DFT results

rhombohedral Rb$_{2}$AuCl (R$\bar{3}$m, rhombohedral) / r²SCAN (remark: without LO-TO splitting) / highest Γ-point phonon frequency: 120 cm-1
Cs2ScCl5 (P4/mmm) / WC / volume: 34.3 Å^3/atom
Hf4RhZn (P4/mmm), +1% biaxial strain in the (001) plane / TM / DOS within ~0.2 eV of E$_{F}$: 0.610 states/eV per atom / E$_{strain}$: 1.998 meV/atom / average of the two in-plane principal stresses (tension taken as positive): 1.947 GPa
monoclinic AgAsO$_{2}$ (P2$_{1}$/m, monoclinic) / EV93 / conduction-band effective mass: 0.54 mₑ